crystal	symmetry	system	theory	remark	surface energy [J/m^2]
Li2BiNbO6(11-20) surface	R-3	7.7 Å slab	vdW-DF-cx	doubtful: it includes the strain energy of another functional's geometry	1.2